Computed values

## scheelite lutetium niobate in I4₁/a, tetragonal
r2SCAN+D3(BJ) results
ε_∞ (isotropic average): 4.590
long-wavelength index of refraction (isotropic average): 2.143
birefringence (n_e − n_o): -0.078

## AuBrClINa₄ in P2/m, monoclinic
r2SCAN+D4 results
ε_∞ (isotropic average): 3.486
long-wavelength index of refraction (isotropic average): 1.867

## ordered Mg₀.₂₅Cd₀.₇₅Te₀.₂₅S₀.₅Se₀.₂₅ in Pm, monoclinic
DFT-PBEsol results
remark: doubtful
ε_∞ (isotropic average): 6.534
long-wavelength index of refraction (isotropic average): 2.556

## O₄RhScZn in Imma, orthorhombic, +0.75% biaxial strain in the (100) plane
DFT-r2SCAN results
remark: doubtful
ε_∞ (isotropic average): 5.411
long-wavelength index of refraction (isotropic average): 2.326

## Ga₂MgN₄Sn in I4̄2m, tetragonal
DFT-PBEsol results
remark: doubtful
ε_∞ (isotropic average): 6.400
long-wavelength index of refraction (isotropic average): 2.530

## altaite (lead telluride), +1.5% uniaxial strain along [110]
DFT-PBEsol results
remark: doubtful
ε_∞ (isotropic average): 30.07
long-wavelength index of refraction (isotropic average): 5.484
measured: PbTe (NaCl type, Fm-3m): electronic permittivity 34 (4.2 K, from magnetoplasma fit, n-type, strip-line magnetoplasma spectroscopy); unstrained PbTe (Fm-3m): refractive index 5.5 (infrared, over 3.5-40 um)

## Cd₃Mg₃Se₂Te₄ in P3m1, trigonal, +1% biaxial strain in the (0001) plane, other dimensions held
DFT-PBEsol results
remark: doubtful
ε_∞ (isotropic average): 6.804
long-wavelength index of refraction (isotropic average): 2.608

## ordered CdS₀.₅Se₀.₂₅Te₀.₂₅ in I4̄, tetragonal
DFT-PBEsol results
remark: doubtful
ε_∞ (isotropic average): 7.645
lattice thermal conductivity at 300 K, averaged over x, y and z: 5.135 W m-1 K-1
phonon thermal conductivity perpendicular to the c-axis at 300 K: 5.054 W m-1 K-1
κ_ph ∥ c at 300 K: 5.296 W m-1 K-1
κ_l,avg (300 K, no isotope scattering): 5.214 W m-1 K-1
long-wavelength index of refraction (isotropic average): 2.765

## KLaRbS₂Te₂Y in P2/m, monoclinic
DFT-r2SCAN results
ε_∞ (isotropic average): 4.956
long-wavelength index of refraction (isotropic average): 2.226

## BrI₂LiNa₂ in Cmcm, orthorhombic
r2SCAN+D3(BJ) results
ε_∞ (isotropic average): 3.192
long-wavelength index of refraction (isotropic average): 1.787

## NaO₆Pb₂Sc in R3, rhombohedral
DFT-PBEsol results
remark: doubtful
ε_∞ (isotropic average): 6.369
long-wavelength index of refraction (isotropic average): 2.524

## Cs₂F₄O₂Os in C2/m, monoclinic, -2.4% uniaxial strain along [001]
DFT-PBEsol results
remark: doubtful
ε_∞ (isotropic average): 2.805
long-wavelength index of refraction (isotropic average): 1.675